Within r²SCAN+rVV10, cubic AlNaRb2Cl6 in No. 225 is found to have a mean Bader basin volume (Rb) of 27.5 Å³, a mean Bader basin volume (Na) of 8.4 Å³, a mean Bader basin volume (Al) of 4.1 Å³ and a mean Bader basin volume (Cl) of 30.6 Å³.